Simulation summary

Task: estimate the HSE06 on r²SCAN+rVV10 geometries result for a polar o-phase (Pca21) ZrO₂ (010) film with 6 layers of metal ions and vacuum on both sides (polar c axis, 2 O adsorbed as peroxide per 27 Å² cell on each surface) (remark: this method missed its lab check; the k-mesh can miss a band edge).
Answer: mean bulk-based ionization potential (IP) of the top and bottom surfaces 10.24 eV

Task: estimate the RPBE//rev-vdW-DF2 result for the surface reaction Ta(CH₃O)₂* + H* → Ta(CH₃O)* + CH₃OH* on the Al-terminated Al₃Ta(110) surface (remark: the saddle is only one stage's, and another may be higher; DFT didn't follow the whole path).
Answer: Ea relative to separately adsorbed reactants 1.23 eV